DFT results

## NaNbO3 (R3c)
r²SCAN+rVV10 results
mass per unit volume: 4.60 g cm⁻³
decomposition energy (negative if stable): -51 meV per atom
cohesive energy per atom: 6.07 eV per atom
experiment: NaNbO3 (orthorhombic, Pbcm): density 4.55 g/cm³

## Pt$_2$KPo$_3$ (R$\bar{3}$m)
r²SCAN+rVV10 results
average 400–700 nm optical absorption per particle volume for a small spherical nanoparticle in water: 15.2 μm² per μm³